Relaxed structures from a DFT study of the gas-phase oxidative addition Rh(EtCp)(CO) + H2O → RhH(EtCp)(OH)(CO)

They can include metastable forms and fragments. Learned potentials proposed many of the starting structures.

A free molecule (8 C, 11 H, 2 O and 1 Rh atoms, singlet), relaxed in ωB97X-D3(BJ):
22
pbc="F F F"
Rh 0.633 1.214 -0.223
C -2.176 -1.18 0.898
H -2.775 -1.556 1.741
H -2.312 -0.089 0.844
H -2.577 -1.637 -0.022
C -0.701 -1.51 1.101
H -0.354 -1.059 2.043
H -0.552 -2.601 1.188
C 0.194 -1.003 0.007
C 1.601 -0.72 0.165
H 2.185 -0.918 1.062
C 2.096 -0.209 -1.076
H 3.123 0.086 -1.289
C 0.994 -0.102 -1.968
H 1.038 0.256 -2.996
C -0.176 -0.63 -1.305
H -1.174 -0.701 -1.735
C -0.158 2.751 -0.933
O -0.637 3.701 -1.337
H 1.733 2.19 0.252
O -0.292 1.586 1.52
H 0.284 2.133 2.064

The reactants' complex (8 C, 11 H, 2 O and 1 Rh atoms, singlet), relaxed in ωB97X-D3(BJ):
22
pbc="F F F"
Rh 0.597 0.709 -0.812
C -2.491 -0.873 0.727
H -2.587 -0.263 -0.184
H -2.375 -1.923 0.417
H -3.433 -0.797 1.292
C -1.311 -0.409 1.579
H -1.247 -1.034 2.487
H -1.482 0.622 1.929
C 0.026 -0.461 0.883
C 0.452 -1.448 -0.086
H -0.175 -2.204 -0.555
C 1.803 -1.185 -0.372
H 2.413 -1.702 -1.113
C 2.279 -0.143 0.519
H 3.297 0.245 0.55
C 1.208 0.265 1.324
H 1.228 1.021 2.109
C -0.873 1.772 -1.056
O -1.802 2.443 -1.205
O 1.662 1.516 -2.593
H 1.724 2.473 -2.483
H 1.088 1.377 -3.357
